Simulation summary

LDA run on alpha-PbO2-type tin dioxide (110), 7.3 Å thick finished: electron affinity (EA) = 6.38 eV; vs experiment: SnO2 (P42/mnm): electron affinity 4.9 eV
optB88-vdW run on orthorhombic Sr2ZnPAs (110) [Cmc2_1, #36], 16.3 Å thick finished: electron affinity (EA) = 2.32 eV
MGGAC run on trigonal InGaAlAs3 (11-20) [P3m1, #156], 10.3 Å thick finished: electron affinity (EA) = 4.22 eV
HSE12 run on SrBiO2Br [P21/m], (010) surface, 4.2 Å film finished: electron affinity (EA) = 2.46 eV
PBEsol run on monoclinic scandium(III) telluride (010) [C2/c, #15], 12.2 Å thick finished: electron affinity (EA) = 4.40 eV
PBEsol run on cubic Cs2ThI6 (111) [Fm-3m, #225], 13.7 Å thick finished: electron affinity (EA) = 2.77 eV
HSE06 run on monoclinic CuCdAlS3 (010) [Cm, #8], 7.6 Å thick finished: electron affinity (EA) = 3.48 eV
HISS run on rhombohedral ordered Ga0.4Al0.6P0.2As0.8 (11-20) [R3m, #160], 6.0 Å thick finished: electron affinity (EA) = 4.82 eV
HSE06 run on Rb4KH5 [R-3m], (11-20) surface, 4.1 Å film finished: electron affinity (EA) = 0.80 eV
SG4 run on tetragonal SrCu2SiS4 (100) [I-42m, #121], 15.3 Å thick finished: electron affinity (EA) = 3.32 eV
r2SCAN+D3(BJ) run on NaCNS [Pnma], (010) surface, 10.0 Å film finished: electron affinity (EA) = 1.26 eV
LDA run on orthorhombic silicon disulfide (010) [Pna2_1, #33], 11.6 Å thick finished: electron affinity (EA) = 4.24 eV
r2SCAN+D3(BJ)-ATM run on La2Zr2O5Te2 [I4/mmm], (101) surface, 4.1 Å film finished: electron affinity (EA) = 3.04 eV
LDA run on rhombohedral ordered GeSe0.5Te0.5 (11-20) [R3m, #160], 6.1 Å thick finished: electron affinity (EA) = 4.42 eV
rev-vdW-DF2 run on WMoSTe3 [P21/m], sheet, 1 layer (remark: doubtful) finished: electron affinity (EA) = 4.13 eV
HSE06 run on cubic NiBiSe (001) [P2_13, #198], 6.1 Å thick finished: electron affinity (EA) = 4.33 eV
HSE06 run on YInI6, neutral I vacancy in a sheet, 32-atom supercell finished: electron affinity (EA) = 4.61 eV
HLE16 run on orthorhombic InGa2P2Sb (010) [Imm2, #44], 8.2 Å thick finished: electron affinity (EA) = 4.76 eV
MS0 run on Pb4S3Se [Pmmn], (010) surface, 9.0 Å film finished: electron affinity (EA) = 3.43 eV
HSEsol run on monoclinic Cs2In2As2O (010) [C2/m, #12], 8.7 Å thick finished: electron affinity (EA) = 2.69 eV
HSE12s run on monoclinic scandium niobate (110) [C2/m, #12], 11.1 Å thick finished: electron affinity (EA) = 2.92 eV
r2SCAN+rVV10+SOC run on trigonal WTi2SiC4 (11-20) [P3m1, #156], 4.8 Å thick finished: electron affinity (EA) = 3.84 eV
HSE12s+SOC run on orthorhombic AgSbS (100) [Pnma, #62], 6.2 Å thick finished: electron affinity (EA) = 4.22 eV
N12 run on monoclinic Bi3SbSe6 (010) [P2_1/m, #11], 4.1 Å thick finished: electron affinity (EA) = 3.46 eV